DFT results

## zinc fluoride in Pbcn, neutral Zn monovacancy (V_Zn), 24-atom simulation cell
DFT (PBE) results
net spin magnetic moment per cell: 2 μ_B
maximum spin magnetic moment on a single atom: 0.154 μ_B

## ordered Ge1.5Si1.5N4 in Imm2, neutral N monovacancy (V_N) (site 3 of 4), 28-atom simulation cell
r2SCAN meta-GGA results
remark: doubtful
net spin magnetic moment per cell: 0.335 μ_B
maximum spin magnetic moment on a single atom: 0.060 μ_B

## nitratine (sodium nitrate), F-on-O substitution (F_O), F doping level: 8.33%
DFT (PBEsol) results
net spin magnetic moment per cell: 1 μ_B
maximum spin magnetic moment on a single atom: 0.192 μ_B

## Al3As2Sb in I-4m2, neutral Sb monovacancy (V_Sb), 30-atom simulation cell, with respect to the elemental phases
DFT (PBEsol) results
formation energy E_f: 2.45 eV

## Si2CGe in P3m1, neutral C vacancy (site 1 of 3), 36-atom cell, from the pure elements
DFT-LDA results
remark: doubtful: it includes the strain energy of another functional's geometry
formation energy E_f: 0.56 eV

## Al2Ni3Sb2 in Cm, (010) surface, 3.9 Å slab
PET-OMat-S (machine-learned potential) results
surface energy γ: 1.10 J/m²

## tantala in Pmmn, (010) surface, 19.5 Å slab
DFT (PBEsol) results
mean distance to the closest neighbouring atom: 1.921 Å
z_max − z_min of the slab's atomic positions: 17.46 Å
minimum nearest-neighbour distance: 1.872 Å

## PNbS4 in I-4, (100) surface, 11.3 Å film
r2SCAN meta-GGA results
remark: doubtful: the cells may differ in a second way, such as a distortion that only some of them made, so their differences needn't come from the stated change
ionization energy: 6.64 eV